DFT results

hydrogen at the Σ13 (431)[-111] symmetric tilt boundary of face-centered cubic Cu, A = 0.98 nm² per solute by RPBE (remark: the same calculation in r2SCAN missed its lab check) → min E_seg vs. interstitial solute in bulk Cu (E_seg < 0: segregation favored) -0.16 eV